α-cristobalite SiO2(101) terminated by 4.9 non-geminal single silanol groups per nm², reaction O-Mn(EtCp)* + H2 → O-MnH* + EtCpH (co-reactant's ligand exchange; following O-H* + Mn(EtCp)2 → O-Mn(EtCp)* + EtCpH; the grafted Mn is bonded to one O and one OH of the surface), A = 1.63 nm² per surface cell
functional: transition-state theory on rev-vdW-DF2//r²SCAN+rVV10
remark: r2SCAN+rVV10 missed its lab check on barriers; the products lie above the transition state
log10 of the rate in s⁻¹ per unoccupied site for gas-phase reactant at 1 Torr crossing the barrier at 100 °C: -9.6
log10 of the rate in s⁻¹ per unoccupied site for gas-phase reactant at 1 Torr crossing the barrier at 200 °C: -6.8
log10 of the rate in s⁻¹ per unoccupied site for gas-phase reactant at 1 Torr crossing the barrier at 300 °C: -4.9
log10 of the rate in s⁻¹ per unoccupied site for gas-phase reactant at 1 Torr crossing the barrier at 400 °C: -3.6

(111) surface of silicon with every outermost atom terminated by a single hydrogen atom, etch step (*Si)3SiH + NF2(g) → (*Si)3Si• + NHF2(g) (NF2• taking H), simulation cell of 1.15 nm²
functional: transition-state theory on HSE06-D3(BJ)//r²SCAN+rVV10 with a CCSD(T) cluster correction
remark: this method missed its lab check on barriers; semilocal DFT tends to lower or remove radicals' barriers
log10 of the forward rate per vacant site (s⁻¹) from the gas at a reactant partial pressure of 1 Torr and 25 °C: -8.2
log10 of the forward rate per vacant site (s⁻¹) from the gas at a reactant partial pressure of 1 Torr and 250 °C: -3.6
log10 of the forward rate per vacant site (s⁻¹) from the gas at a reactant partial pressure of 1 Torr and 600 °C: -0.9

(110) surface of germanium with every outermost atom terminated by a single fluorine atom, etch step (*Ge)(*GeF)GeF2 + HCl(g) → (*Ge)GeClF2 + *GeHF (HCl breaking the Ge-Ge chain bond; once the site has reacted with 1 F2), simulation cell of 1.36 nm²
functional: transition-state theory on RPBE//r²SCAN+rVV10
remark: r2SCAN+rVV10 missed its lab check on barriers
log10 of the forward rate per vacant site (s⁻¹) from the gas at a reactant partial pressure of 1 Torr and 25 °C: -18.9
log10 of the forward rate per vacant site (s⁻¹) from the gas at a reactant partial pressure of 1 Torr and 250 °C: -9.3
log10 of the forward rate per vacant site (s⁻¹) from the gas at a reactant partial pressure of 1 Torr and 600 °C: -4.1

β-Si3N4(0001) at a coverage of 6.0 F nm⁻² plus 6.0 NH nm⁻², ligand transfer F* + SiCl(CH3)3 → Cl* + SiF(CH3)3, which hands Cl to a top Si atom (originally bonded to 3 N and 1 F), surface area of 1.50 nm² per cell
functional: transition-state theory on r²SCAN+rVV10
remark: this method missed its lab check on barriers
base-10 logarithm of the forward rate per unoccupied site in s⁻¹, from the gas at 1 Torr, 150 °C: -25.1
base-10 logarithm of the forward rate per unoccupied site in s⁻¹, from the gas at 1 Torr, 250 °C: -20.3
base-10 logarithm of the forward rate per unoccupied site in s⁻¹, from the gas at 1 Torr, 350 °C: -17.1
base-10 logarithm of the forward rate constant in s⁻¹ at 150 °C, with the adsorbed state as the initial state: -18.3
base-10 logarithm of the forward rate constant in s⁻¹ at 250 °C, with the adsorbed state as the initial state: -12.7
base-10 logarithm of the forward rate constant in s⁻¹ at 350 °C, with the adsorbed state as the initial state: -8.9